DFT results

amorphous InGaZnO4 of low density (5.53 g/cm³), Ga atom (neighbours O at 1.80, 1.82 and 1.95 Å; H at 1.59 Å; nearest metal Zn at 3.00 Å; 1.59 Å from the defect) at an O vacancy holding one H (charge -1; as H on metal; the missing O was bonded to 1 Ga and 2 Zn; nearest metals Ga at 1.8 Å, Zn at 2.1 Å, Zn at 2.6 Å, In at 2.9 Å and Ga at 3.1 Å); r²SCAN ΔSCF (remark: not checked against measurements; a learned potential made the glass; the structure isn't a minimum in HSE06; it may ionize in a larger cell; metals trap two of the electrons, and in HSE06 such forms are almost never as stable as charge +1; includes a lasting rearrangement of the glass; without the cell's charged background, about 0.2 eV higher per unit of positive charge); core-level Ga 2p binding-energy shift (relative to its element's mean in the defect-free film) -0.14 eV